formula & symmetry & theory & remark & highest zone-center phonon frequency [cm-1] \\
\hline
trigonal HfSnSO & P3m1 & DFT-PBEsol & without LO-TO splitting & 433 \\
orthorhombic W$_2$Nb$_3$ & Fmmm & DFT-PBEsol & without LO-TO splitting & 218 \\